Calculated properties

With r2SCAN and PBEsol, we obtain for Gd4Al4O11 [Pm] (remark: signs depend on the cell's orientation) a piezo coefficient d31 of -0.6 pC/N, a piezo coefficient d32 of 0.2 pC/N, a piezo coefficient d33 of 0.2 pC/N and a piezo coefficient d35 of -0.5 pC/N. With r2SCAN, we obtain for Pb$_4$TiO$_6$ [Cc] (remark: signs depend on the cell's orientation) a piezo coefficient d11 of 4.0 pC/N, a piezo coefficient d12 of -7.4 pC/N, a piezo coefficient d13 of 0.0 pC/N, a piezo coefficient d15 of -7.2 pC/N, a piezo coefficient d24 of 12.6 pC/N and a piezo coefficient d26 of 18.6 pC/N. With r2SCAN, we obtain for alpha-quartz beryllium fluoride [P3$_1$21] (remark: signs depend on the cell's orientation) a piezo coefficient d11 of 2.2 pC/N and a piezo coefficient d14 of 0.6 pC/N. Calculations on WMoSe4 [P-6m2] with r2SCAN+rVV10 and r2SCAN (remark: signs depend on the cell's orientation) yield a piezo coefficient d22 of -2.9 pC/N. Calculations on Zn$_2$Fe$_2$OTe$_3$ [P$\bar{4}$m2] with r2SCAN and PBEsol+U (remark: signs depend on the cell's orientation) yield a piezo coefficient d15 of 18.7 pC/N and a piezo coefficient d31 of -7.6 pC/N. With r2SCAN, we obtain for Ca$_2$YSbO$_6$ [Pc] (remark: signs depend on the cell's orientation) a piezo coefficient d11 of 0.3 pC/N, a piezo coefficient d12 of 1.7 pC/N, a piezo coefficient d13 of -0.9 pC/N, a piezo coefficient d15 of 7.5 pC/N, a piezo coefficient d24 of -3.2 pC/N and a piezo coefficient d26 of 0.6 pC/N. Calculations on ZnBeS$_2$ [R3m] with r2SCAN (remark: signs depend on the cell's orientation) yield a piezo coefficient d15 of 0.2 pC/N, a piezo coefficient d22 of 1.0 pC/N, a piezo coefficient d31 of -0.1 pC/N and a piezo coefficient d33 of 0.1 pC/N. Calculations on Cu2MgIn2S5 [Cm] with r2SCAN (remark: signs depend on the cell's orientation) yield a piezo coefficient d11 of -2.3 pC/N, a piezo coefficient d12 of 0.6 pC/N, a piezo coefficient d13 of 1.5 pC/N, a piezo coefficient d15 of 6.5 pC/N, a piezo coefficient d24 of -10.0 pC/N and a piezo coefficient d26 of -0.1 pC/N. With r2SCAN+rVV10 and r2SCAN, we obtain for Mg$_2$HgTe$_3$ [Cc] (remark: signs depend on the cell's orientation) a piezo coefficient d31 of 2.0 pC/N, a piezo coefficient d32 of 1.8 pC/N, a piezo coefficient d33 of -3.6 pC/N and a piezo coefficient d35 of 0.7 pC/N. With r2SCAN, we obtain for CTAS [P321] (remark: signs depend on the cell's orientation) a piezo coefficient d11 of -3.4 pC/N and a piezo coefficient d14 of 8.4 pC/N. With r2SCAN+rVV10 and r2SCAN, we obtain for Sr$_2$BiGaS$_5$ [Cmc2$_1$] (remark: signs depend on the cell's orientation) a piezo coefficient d15 of 7.9 pC/N, a piezo coefficient d24 of 2.4 pC/N, a piezo coefficient d31 of 0.6 pC/N, a piezo coefficient d32 of 8.9 pC/N and a piezo coefficient d33 of -7.9 pC/N. With r2SCAN, we obtain for lithium zinc phosphate [Pna2$_1$] (remark: signs depend on the cell's orientation) a piezo coefficient d15 of -4.2 pC/N, a piezo coefficient d24 of 3.5 pC/N, a piezo coefficient d31 of -1.7 pC/N, a piezo coefficient d32 of 1.4 pC/N and a piezo coefficient d33 of 0.0 pC/N. Calculations on ordered ZnSnSb$_{1.5}$P$_{0.5}$ [C2] with r2SCAN+rVV10 and r2SCAN (remark: signs depend on the cell's orientation) yield a piezo coefficient d34 of -1.0 pC/N and a piezo coefficient d36 of -1.4 pC/N. Calculations on Zn$_2$TaN$_3$ [Cmc2$_1$] with r2SCAN (remark: signs depend on the cell's orientation) yield a piezo coefficient d15 of -2.5 pC/N, a piezo coefficient d24 of -4.4 pC/N, a piezo coefficient d31 of -0.8 pC/N, a piezo coefficient d32 of -3.9 pC/N and a piezo coefficient d33 of 5.2 pC/N. With r2SCAN+rVV10 and r2SCAN, we obtain for Sr$_2$CdAs$_2$ [Cmc2$_1$] (remark: signs depend on the cell's orientation) a piezo coefficient d15 of -0.6 pC/N, a piezo coefficient d24 of -12.3 pC/N, a piezo coefficient d31 of -0.8 pC/N, a piezo coefficient d32 of -13.2 pC/N and a piezo coefficient d33 of 18.2 pC/N. Calculations on quartz-type gallium arsenate with r2SCAN (remark: signs depend on the cell's orientation) yield a piezo coefficient d11 of 7.4 pC/N and a piezo coefficient d14 of 6.0 pC/N.